At the r2SCAN level, an O atom (bonded to 3 In; 3.09 Å from the defect) at an O vacancy holding two H (charge +2; as one H on metal and a hydroxyl; the missing O was bonded to 4 In; nearest metals In at 2.2 Å, In at 2.2 Å, In at 2.2 Å, In at 2.7 Å and In at 3.8 Å) in amorphous indium gallium oxide with an atomic In:Ga ratio of 3:1 (remark: such values missed their lab check; a learned potential made the glass) shows a C_Q (e²qQ/h) of ¹⁷O of 4.28 MHz and an electric field gradient asymmetry parameter of 0.22.

According to r2SCAN, an O atom (bonded to 3 In and 1 Zn at 1.98 to 2.30 Å) in amorphous indium zinc oxide with an atomic In:Zn ratio of 1:5 (melt-quench model no. 4, without defects) (remark: such values missed their lab check; a learned potential made the glass) has a C_Q (e²qQ/h) of ¹⁷O of 3.32 MHz and an electric field gradient asymmetry parameter of 0.21.

According to r2SCAN, an O atom (bonded to 2 In and 1 Ga; 3.78 Å from the defect) at an O vacancy (charge +2; the missing O was bonded to 2 In and 1 Ga; nearest metals In at 2.2 Å, In at 2.3 Å, Ga at 2.8 Å, Ga at 3.3 Å and Ga at 3.5 Å) in amorphous indium gallium oxide with an atomic In:Ga ratio of 1:2 (remark: such values missed their lab check; a learned potential made the glass; includes a lasting rearrangement of the glass) has a C_Q (e²qQ/h) of ¹⁷O of 5.34 MHz and an electric field gradient asymmetry parameter of 0.20.

At the r2SCAN level, an O atom (bonded to 3 Ga at 1.85 to 1.93 Å) in amorphous gallium zinc oxide with an atomic Ga:Zn ratio of 2:1 (melt-quench model no. 4, without defects) (remark: such values missed their lab check; a learned potential made the glass) shows a C_Q (e²qQ/h) of ¹⁷O of 5.09 MHz and an electric field gradient asymmetry parameter of 0.66.

At the HSE06 on r²SCAN geometries level, an O atom (bonded to 1 In and 2 Ga; 3.51 Å from the defect) at interstitial H (charge +1; as a hydroxyl; nearest metals In at 2.7 Å, In at 2.7 Å, In at 2.8 Å, Ga at 3.0 Å and Ga at 3.4 Å) in amorphous indium gallium oxide with an atomic In:Ga ratio of 1:1 (remark: such values missed their lab check; a learned potential made the glass; the sign means little, as η is near 1) shows a C_Q (e²qQ/h) of ¹⁷O of 4.43 MHz.

According to HSE06 on r²SCAN geometries, an O atom (bonded to 1 In and 2 Ga at 1.97 to 2.07 Å) in amorphous In-Ga-Zn-O (In:Ga:Zn = 1:4:1) (melt-quench model no. 5, without defects) (remark: such values missed their lab check; a learned potential made the glass) has a C_Q (e²qQ/h) of ¹⁷O of 3.39 MHz.

At the HSE06 on r²SCAN geometries level, an O atom (bonded to 3 In and 1 Zn; 3.34 Å from the defect) at an O vacancy holding one H (charge -1; as H on metal; the missing O was bonded to 4 In; nearest metals In at 1.9 Å, In at 2.1 Å, In at 2.4 Å, In at 2.9 Å and Ga at 3.5 Å) in amorphous In-Ga-Zn oxide (In:Ga:Zn = 3:2:1) (remark: such values missed their lab check; a learned potential made the glass; it may ionize in a larger cell; metals trap two of the electrons, and in HSE06 such forms are almost never as stable as charge +1) shows a C_Q (e²qQ/h) of ¹⁷O of 1.20 MHz.

According to r2SCAN, an O atom (bonded to 1 In and 2 Ga at 1.84 to 2.14 Å) (the higher in coupling of 2 such) in amorphous indium gallium oxide with an atomic In:Ga ratio of 1:5 (melt-quench model no. 3, without defects) (remark: such values missed their lab check; a learned potential made the glass) has a C_Q (e²qQ/h) of ¹⁷O of 5.86 MHz and an electric field gradient asymmetry parameter of 0.24.